DFT results

Compound & Space group & Case & Functional & Remark & Axial ⁹¹Zr hyperfine coupling b (A∥ = a + 2b) [MHz] \\
\hline
monoclinic ZrO$_2$ & P2$_1$/c & substitutional manganese on the zirconium site, charge 0, spin 3/2, about C1 symmetry, nucleus: Zr with 7 O at 2.06 to 2.28 Å, 3.3 Å from the atom with the most spin & DD-PBE0 on HSE06 geometries & hardly checked against measurements for such a metal; the isotropic part lacks core polarization & -0.47 \\
Hf1 O4 Zr1 & Pc & nitrogen–scandium defect pair (N$_{O}$–Sc$_{Hf}$), polar orthorhombic phase, Hf and Zr in alternate (001) planes, charge +1, spin 1/2, on the O site with 2 Hf and 1 Zr at a mean 2.11 Å, about C1 symmetry, nucleus: Zr with 6 O at 2.04 to 2.24 Å and 1 N at 2.21 Å, 2.21 Å from the atom with the most spin & r2SCAN on HSE06 geometries & the isotropic part lacks core polarization; in a test radical the isotropic part was over 25% off the all-electron value & 0.19 \\